According to r2SCAN on HSE06 geometries, a silver dopant on a silicon site in 3C-silicon carbide (space group #216) (3C polytype, charge +1, spin 1, about C3v symmetry, nucleus: Si with 4 C at 1.87 to 1.89 Å, 3.76 Å from the atom with the most spin, mean of 3 alike) (remark: the isotropic part lacks core polarization) has an isotropic hyperfine constant a(²⁹Si) of -2.76 MHz and a silicon-29 dipolar hyperfine coupling constant (A∥ − A_iso)/2 of -0.30 MHz.
According to DD-PBE0 on HSE06 geometries, a complex of sodium in an interstitial position and a substitutional gold dopant in silicon-I (charge +1, spin 1/2, about Cs symmetry, nucleus: Si with 4 Si at 2.35 to 2.47 Å and 1 Na at 2.77 Å, 4.46 Å from the atom with the most spin, mean of 2 alike) (remark: the ground state is unsure; the isotropic part lacks core polarization) has an isotropic hyperfine constant a(²⁹Si) of -8.21 MHz and a silicon-29 dipolar hyperfine coupling constant (A∥ − A_iso)/2 of -2.41 MHz.
According to PBEsol on HSE06 geometries, a complex of a titanium dopant on a silicon site and silicon on the nitrogen site in beta-silicon nitride (charge +2, spin 3/2, on the N site with 3 Si at a mean 1.74 Å, about Cs symmetry, nucleus: Si with 4 N at 1.71 to 1.78 Å, 3.09 Å from the atom with the most spin, mean of 2 alike) (remark: the ground state is unsure; the isotropic part lacks core polarization) has an isotropic hyperfine constant a(²⁹Si) of -6.90 MHz and a silicon-29 dipolar hyperfine coupling constant (A∥ − A_iso)/2 of -0.38 MHz.